Relaxed structures from a DFT study of an Al vacancy near the interface of SiO2 on the polar faces of Al0.25Ga0.75N

They can include metastable forms and reference structures, such as a clean host or a free molecule. Learned potentials proposed many of the starting structures, and made any amorphous part.

A periodic cell (Al39Ga118H12N150O146Si66, charge +4, net moment 1 μB), relaxed in HSE06:
531
Lattice="11.0371 11.4701 0 -11.9201 11.4701 0 0.8757 -0.6175 24.9292" pbc="T T T"
N 2.295 8.833 0.44
N -2.987 7.169 0.493
N -9.165 8.827 0.46
N -3.411 18.639 0.495
N -6.846 11.055 0.6
N 4.622 11.069 0.582
N -2.075 4.153 0.691
N 3.292 5.709 0.731
N 0.152 6.44 0.701
N -6.054 7.926 0.698
N 5.43 7.925 0.717
N -2.499 15.611 0.693
N 2.861 17.178 0.731
N -0.264 17.902 0.713
N 1.032 3.389 0.845
N -0.725 9.556 0.85
N -5.675 16.35 0.763
N 5.8 16.359 0.755
N -1.148 21.026 0.846
N -1.097 1.14 0.936
N -3.69 10.311 0.863
N 7.79 10.323 0.876
N -10.029 11.881 0.88
N 1.445 11.882 0.877
N -1.543 12.596 0.941
N -4.684 13.362 0.875
N 6.787 13.381 0.876
N -7.783 14.153 0.95
N 0.603 14.857 0.864
N 3.698 14.161 0.962
Ga -3.449 5.404 1.244
Ga 1.905 7.033 1.231
Ga -1.194 7.708 1.22
Ga -7.374 9.293 1.216
Ga 4.077 9.313 1.161
Ga -3.875 16.857 1.204
Ga -1.596 19.176 1.205
Ga -0.326 4.695 1.326
Ga -4.258 8.503 1.304
Ga 7.243 8.509 1.27
Al -10.406 10.059 1.268
Al 1.045 10.066 1.263
Ga -5.12 11.541 1.349
Ga 6.345 11.567 1.316
Ga -8.165 12.304 1.306
Ga 3.301 12.321 1.301
Ga -0.751 16.16 1.337
Ga 1.496 18.498 1.262
Ga -2.46 2.394 1.4
Ga 2.784 3.953 1.397
Al 5.017 6.151 1.351
Al -1.99 10.849 1.437
Al 9.515 10.861 1.406
Ga -2.898 13.85 1.406
Ga 2.354 15.44 1.428
Al 4.583 17.64 1.377
Al 0.603 1.652 1.452
Al 0.154 13.12 1.457
Ga -6.007 14.613 1.48
Ga 5.469 14.645 1.504
N -3.44 5.449 3.244
N 1.952 7.022 3.231
N -1.212 7.724 3.209
N -7.362 9.231 3.228
N 4.086 9.246 3.184
N 1.095 9.988 3.194
N -3.858 16.908 3.218
N -1.611 19.194 3.204
N 0.676 21.455 3.202
N 0.639 1.647 3.324
N 2.803 3.982 3.342
N -0.309 4.688 3.282
N 5.002 6.206 3.299
N -4.317 8.485 3.261
N 7.188 8.491 3.281
N -2.031 10.794 3.318
N 9.48 10.805 3.297
N -5.139 11.559 3.31
N 6.326 11.572 3.293
N -8.183 12.328 3.291
N 3.287 12.326 3.293
N 0.191 13.114 3.328
N -0.737 16.161 3.296
N 4.572 17.691 3.284
N 1.545 18.484 3.263
N -2.94 13.874 3.361
N 8.537 13.874 3.356
N -6.005 14.66 3.403
N 5.469 14.677 3.424
N 2.375 15.465 3.37
Al 5.401 8.021 3.695
Al 3.197 5.737 3.817
Al 2.364 8.763 3.841
Ga 7.695 10.341 3.806
Al -5.557 16.408 3.834
Ga -3.343 18.657 3.803
Ga -1.107 20.976 3.842
Ga -1.136 1.141 3.911
Ga 1.026 3.438 3.933
Ga -2.089 4.215 3.915
Ga 0.14 6.484 3.852
Ga -2.97 7.224 3.887
Al -6.05 7.991 3.862
Ga -0.7 9.499 3.852
Ga -3.815 10.271 3.909
Ga -6.896 11.02 3.913
Ga 4.569 11.03 3.888
Ga -9.956 11.8 3.865
Ga 1.508 11.796 3.865
Ga -1.587 12.588 3.921
Ga -7.795 14.121 3.931
Ga 3.683 14.126 3.943
Ga 0.602 14.902 3.942
Ga -2.502 15.665 3.914
Al 5.883 16.452 3.914
Al 2.834 17.218 3.904
Ga -0.245 17.947 3.862
Al 1.959 20.232 3.877
Ga -4.702 13.332 3.962
Ga 6.772 13.359 3.959
N 5.412 8.048 5.655
N 3.193 5.764 5.76
N 0.173 6.454 5.834
N -2.957 7.252 5.847
N -6.059 8.033 5.78
N 2.407 8.732 5.791
N -0.694 9.513 5.812
N 7.648 10.335 5.847
N -9.968 11.821 5.823
N 1.508 11.801 5.825
N -5.561 16.449 5.778
N 5.888 16.443 5.817
N 2.802 17.222 5.814
N -3.362 18.711 5.823
N 1.973 20.218 5.814
N -1.129 20.988 5.81
N 1.004 3.457 5.876
N -2.038 4.213 5.871
Ga 7.212 8.527 5.945
N -3.851 10.321 5.877
N -6.872 11.024 5.888
N 4.608 10.976 5.894
N -1.592 12.589 5.866
N 9.891 12.589 5.862
N -4.729 13.334 5.912
N 6.753 13.298 5.908
N -7.797 14.146 5.886
N 3.68 14.102 5.896
N 0.561 14.913 5.881
N -2.476 15.7 5.88
N -0.245 17.929 5.856
Ga 4.99 6.234 5.966
Al 4.128 9.231 6.349
Ga 2.779 3.958 6.446
Al -0.301 4.703 6.442
Al 1.887 6.995 6.393
Al -7.323 9.266 6.446
Ga -2.042 10.783 6.436
Ga 9.475 10.795 6.419
Ga -2.929 13.866 6.442
Ga 8.546 13.873 6.442
Ga 2.349 15.427 6.447
Al -0.719 16.169 6.442
Al 1.512 18.46 6.408
Ga -1.573 19.227 6.441
Ga 0.636 1.632 6.455
Ga -3.398 5.472 6.508
Ga -1.186 7.749 6.453
Ga -4.302 8.517 6.489
Ga 1.055 10.032 6.451
Al -5.148 11.569 6.48
Al 6.323 11.557 6.456
Ga -8.207 12.323 6.473
Ga 3.261 12.298 6.471
Ga 0.186 13.09 6.465
Ga -6.023 14.665 6.486
Ga 5.459 14.663 6.47
Ga -3.819 16.943 6.495
Ga 4.579 17.725 6.492
Ga 0.643 21.514 6.452
N -0.299 4.67 8.332
N 1.862 6.961 8.295
N -0.726 16.149 8.337
N 1.52 18.441 8.316
N 0.686 1.604 8.409
N 2.843 3.997 8.389
N -1.213 7.782 8.405
N 4.265 8.918 8.35
N -7.289 9.256 8.364
N -10.393 10.112 8.427
N 1.118 10.065 8.429
N -2.022 10.773 8.376
N 9.488 10.774 8.371
N 6.329 11.535 8.372
N -5.153 11.622 8.381
N 3.284 12.271 8.439
N -8.226 12.404 8.432
N 0.236 13.034 8.415
N 8.54 13.842 8.372
N -2.938 13.867 8.367
N 5.429 14.696 8.433
N -6.053 14.832 8.449
N 2.384 15.372 8.387
N -1.612 19.266 8.411
N -3.441 5.449 8.465
N -6.408 6.254 8.492
N -4.344 8.502 8.457
N -3.892 16.982 8.467
N 5.245 7.926 8.597
N 4.974 6.701 8.722
Al 3.69 14.121 8.93
Al -7.792 14.198 8.948
Ga -0.239 17.924 8.932
Ga 1.967 20.245 8.922
Ga -1.109 1.159 8.974
Ga 1.04 3.422 9.034
Ga -2.066 4.176 9.009
Ga 0.072 6.465 8.952
Ga 2.346 8.686 8.971
Ga -3.811 10.301 8.995
Ga -6.907 11.066 9.025
Ga -1.594 12.565 8.966
Ga -4.71 13.416 9.024
Ga 6.765 13.433 9.025
Ga 0.613 14.847 9.034
Ga -2.463 15.598 9.017
Ga 2.86 17.145 9.028
Ga 3.151 5.761 9.072
Ga -2.977 7.254 9.102
Al -6.049 8.021 9.146
Ga -0.701 9.538 9.08
Ga 7.792 10.634 9.122
Ga 4.61 10.981 9.075
Al 1.538 11.818 9.055
Al -9.93 11.861 9.056
Al 5.883 16.434 9.132
Ga -1.087 21.034 9.126
Al -5.547 16.494 9.227
Ga -3.1 18.498 9.264
N -7.832 14.224 10.779
N 3.654 14.184 10.761
N -2.044 4.103 10.916
N 0.158 6.499 10.87
N 2.388 8.688 10.904
N -3.778 10.309 10.908
N 7.705 10.268 10.934
N -1.619 12.599 10.862
N 9.859 12.576 10.872
N -2.494 15.602 10.922
N -0.274 17.976 10.858
N 1.933 20.164 10.854
N 0.993 3.323 10.974
N 3.203 5.756 11.039
N -2.947 7.251 11.042
N -6.942 11.041 11.011
N 4.533 10.981 11.029
N -9.914 11.876 11.004
N 1.565 11.86 11.001
N -4.668 13.418 10.968
N 6.813 13.365 10.967
N 0.548 14.787 10.976
N 2.769 17.188 11.005
N -6.13 8.085 11.135
N -0.654 9.59 11.074
N -5.623 16.448 11.139
N 5.878 16.396 11.093
N -3.373 18.721 11.091
N -1.065 21.061 11.115
Al 1.461 18.431 11.19
Al 1.853 6.966 11.292
Ga -0.292 4.679 11.533
Ga -5.118 11.593 11.509
Ga -8.103 12.49 11.519
Ga 3.363 12.481 11.518
Al -2.89 13.843 11.548
Al 8.587 13.846 11.548
Ga -0.712 16.149 11.531
Al 0.561 1.55 11.553
Ga -10.249 10.07 11.626
Ga 1.149 10.07 11.593
Ga -2.05 10.848 11.564
Ga 9.482 10.844 11.646
Ga 6.33 11.592 11.562
Al 0.107 13.013 11.552
Ga -6.108 14.548 11.603
Ga 5.375 14.56 11.579
Ga 2.315 15.363 11.639
Ga 2.738 3.89 11.662
Ga -3.316 5.414 11.663
Ga -1.164 7.749 11.749
Ga -4.261 8.558 11.679
Al -7.517 9.344 11.652
Ga -3.766 16.852 11.726
N 5.326 8.104 11.809
Ga 7.265 8.549 11.786
Ga 4.539 17.694 11.802
Ga -1.512 19.23 11.804
Al 3.871 9.395 11.854
Ga 4.926 6.154 11.968
O 4.634 13.415 13.011
O -6.876 13.477 13.034
O -8.826 9.767 13.102
O 0.23 0.962 13.162
H 2.802 3.844 13.186
O 2.616 9.775 13.177
O -0.206 12.39 13.151
O -2.573 13.625 13.227
O 8.867 13.608 13.233
H 2.376 15.222 13.157
O -0.562 16.664 13.248
O -0.074 5.164 13.257
H -0.924 7.867 13.263
O 6.499 11.311 13.296
O -4.977 11.444 13.276
H -1.375 19.33 13.324
O -2.751 5.249 13.358
O -3.966 8.948 13.438
O -3.238 16.722 13.414
O 7.692 8.911 13.509
O 4.532 17.515 13.616
O -2.404 11.057 13.698
O 9.101 11.068 13.711
O 4.936 5.894 13.756
Si -1.612 12.556 13.947
Si -3.998 10.436 14.033
Si 9.867 12.591 13.964
Si 7.54 10.399 14.09
Si -1.379 5.242 14.198
Si -1.838 16.713 14.22
O 3.277 7.684 14.585
Si 4.754 13.733 14.636
O 2.806 19.165 14.573
Si -8.494 9.275 14.685
Si 2.99 9.261 14.742
Si -6.737 13.762 14.659
O 5.935 14.865 14.747
O -5.536 14.871 14.78
O -7.102 10.036 14.9
O 4.398 10.011 14.917
Si 3.674 17.83 14.948
Si 4.078 6.334 15.057
O -8.203 14.242 15.136
O 3.283 14.183 15.117
O -1.299 3.992 15.207
O -1.388 6.55 15.177
O -1.741 15.463 15.216
O 2.54 16.689 15.203
O -1.844 18.025 15.191
O 2.901 5.254 15.34
O -0.856 1.461 15.497
O -4.583 10.501 15.546
O -6.366 12.482 15.546
O 5.159 12.462 15.526
O -1.282 12.923 15.475
O 6.922 10.474 15.582
O 1.146 3.206 15.738
O 0.717 14.69 15.673
O -9.608 9.536 15.82
Si 2.244 15.216 15.811
Si 2.664 3.743 15.885
O -3.734 5.585 15.856
O 1.894 9.512 15.879
Si -6.135 10.918 15.855
Si 5.364 10.905 15.867
O -4.189 17.069 15.894
Si -0.423 2.952 16.044
Si -0.843 14.41 16.017
Si 6.664 15.549 16.046
Si -4.812 15.552 16.078
O -6.473 6.592 16.317
Si -2.547 6.659 16.286
Si -2.994 18.137 16.311
O 4.983 6.596 16.404
O -2.849 8.254 16.521
O 8.626 8.262 16.54
O -0.565 9.633 16.651
O -3.787 14.502 16.745
O 7.675 14.488 16.724
O -1.009 21.107 16.654
O -6.022 15.749 17.137
O 5.455 15.754 17.102
Si 0.944 9.371 17.208
Si 0.516 20.852 17.175
O -6.617 10.574 17.343
O 2.986 3.745 17.441
Si -2.015 9.379 17.356
Si 9.47 9.383 17.372
O 4.865 10.573 17.35
O 2.533 15.264 17.372
O -0.896 3.057 17.592
O -2.877 10.728 17.623
O 8.615 10.737 17.641
O -1.3 14.514 17.573
Si 5.118 17.242 17.645
Si 5.564 5.754 17.711
O -2.042 6.153 17.736
O -2.476 17.634 17.755
O 1.057 7.912 17.938
O 0.634 19.395 17.914
Si -2.456 2.965 18.08
Si -2.855 14.429 18.082
O -10.062 10.528 18.242
O 1.403 10.521 18.267
O -4.586 6.282 18.462
O 6.905 6.257 18.516
Si 2.675 16.073 18.742
O 3.928 17.102 18.714
Si 3.114 4.585 18.796
O 4.378 5.603 18.781
Si -3.087 5.772 18.917
O -1.602 8.909 18.854
Si -6.56 11.011 18.902
Si 4.916 10.999 18.914
Si -3.459 11.497 18.95
O -3.051 13.045 18.86
O 8.386 13.054 18.867
Si -3.502 17.23 18.942
O -2.047 20.376 18.867
O 1.81 5.519 18.991
Si 8.017 11.498 18.966
O 1.368 16.997 18.974
O -2.953 4.16 19.065
O 4.042 12.35 19.128
O -7.44 12.359 19.124
O -3.338 15.621 19.083
O -5.032 11.391 19.151
O 6.448 11.354 19.171
Si 1.361 7.041 19.297
Si 0.938 18.525 19.276
O -7.038 9.726 19.786
O 4.426 9.711 19.787
Si -10.243 11.08 19.771
Si 1.224 11.086 19.79
O 2.937 14.888 19.793
O 3.363 3.417 19.864
O 2.096 1.154 19.986
O 2.586 7.787 20.039
O 1.654 12.63 19.987
O 2.169 19.26 20.015
Si -8.346 13.307 20.095
Si 3.133 13.316 20.08
Si -1.543 9.834 20.192
Si 9.944 9.84 20.198
O -0.304 10.86 20.222
O 11.186 10.858 20.204
O -2.604 6.488 20.276
O 0.074 6.871 20.283
O -2.836 10.778 20.261
O 8.655 10.791 20.277
O -3.021 17.955 20.297
O -0.347 18.37 20.274
Si -8.212 9.09 20.709
Si 3.251 9.09 20.717
O -9.345 10.236 20.812
O 2.13 10.245 20.828
Si -1.324 7.115 21.047
Si -1.739 18.598 21.049
O -1.47 8.704 21.325
O -1.903 20.186 21.338
O -7.582 13.344 21.516
O 3.888 13.371 21.506
O -6.104 11.215 22.091
O 5.36 11.236 22.078
O -7.835 8.654 22.237
O 3.639 8.659 22.247
O -1.399 6.448 22.557
Si -6.663 12.618 22.594
Si 4.802 12.642 22.591
O -1.816 17.934 22.564
O 5.365 4.195 23.244
O -5.334 8.629 23.178
O 6.149 8.641 23.205
O 4.924 15.675 23.229
O 0.006 4.268 23.292
O 1.55 7.313 23.256
O -0.435 15.749 23.295
O 1.13 18.773 23.27
O -1.277 1.91 23.399
O -2.694 4.103 23.401
O 2.762 4.709 23.358
O -4.087 6.244 23.41
O -5.479 13.405 23.384
O -1.718 13.38 23.394
O 5.988 13.414 23.39
O -3.128 15.584 23.429
O 2.327 16.15 23.363
O -4.514 17.722 23.415
O 1.567 0.866 23.522
Si 2.688 8.383 23.542
Ga -5.442 10.367 23.521
Ga 6.026 10.389 23.502
O 1.111 12.354 23.531
O 4.692 6.609 23.568
O -2.755 8.319 23.592
O 8.727 8.321 23.616
O -3.703 10.903 23.605
O 7.771 10.905 23.612
O 4.228 18.084 23.564
Si 2.281 19.835 23.552
Ga 1.188 5.569 23.661
Si -2.531 6.733 23.677
O -9.454 9.846 23.708
O 2.001 9.863 23.698
O -1.131 10.332 23.656
O 10.35 10.339 23.679
O -7.768 12.099 23.747
O 3.696 12.113 23.74
Ga -4.893 15.17 23.709
Ga 6.582 15.19 23.718
Ga 0.772 17.029 23.672
Si -2.954 18.203 23.674
Si -1.267 3.457 23.798
Si 4.213 5.076 23.846
Si -5.33 7.228 23.847
Si 6.162 7.23 23.849
Si -1.694 14.922 23.8
Ga -0.182 0.594 23.871
Ga -0.636 12.05 23.875
Si 3.773 16.543 23.852
Si -2.606 9.842 24.019
Si 8.873 9.851 24.023
Si -9.183 11.401 24.044
Si 2.282 11.416 24.042
H 1.927 2.746 24.749
H 0.086 9.044 24.761
H -3.837 12.705 24.78
H 7.625 12.749 24.781
H 1.507 14.22 24.769
H -0.316 20.507 24.755
H -6.809 13.564 24.865
H 4.677 13.583 24.878
